Simulation summary

Crystal & Case & Theory & Remark & Result \\
\hline
a-SiO2 with 4.1 surface OH sites per nm² & gain peak (mostly the wag of CH2 bonded to C and Si) in the infrared difference spectrum (after less before, reacting groups only, field normal to the surface, 20 cm-1 line width) of the step O-H* + Si(nPr)(OMe)3 → O-Si(nPr)(OMe)2* + MeOH, 1.5 nm² cell & r²SCAN+rVV10 & such values missed their lab check in r2SCAN+rVV10; one small patch, and a learned potential made the glass; the product may have lower forms & harmonic wavenumber 1231 cm-1 \\
clean Si(001)-2×1 & band of the bend of SiH bonded to two Si and Sn (the higher in wavenumber of 2 such; one mode per cell) at the reacting site after the step SiH4(g) → SiH3* + H* (at the two atoms of one dimer (bare Si and bare Sn)), 2.4 nm² cell & r²SCAN+rVV10 & the product may have lower forms & harmonic wavenumber 622 cm-1; harmonic wavenumber with D in place of H 464 cm-1 \\